Simulation summary

LAK on r²SCAN geometries gives an O atom (of a hydroxyl; neighbours In at 2.18 Å (which has 5 O), In at 2.23 Å (6 O), In at 2.52 Å (6 O); H at 0.970 Å; 0.97 Å from the defect) at interstitial H (charge +1; as a hydroxyl; nearest metals In at 2.6 Å, In at 2.6 Å, In at 2.8 Å, Ga at 3.3 Å and In at 3.3 Å) in amorphous InGaZnO4 (remark: such values missed their lab check; a learned potential made the glass) a quadrupole coupling C_Q of ¹⁷O of -6.95 MHz and a field-gradient asymmetry η of 0.59.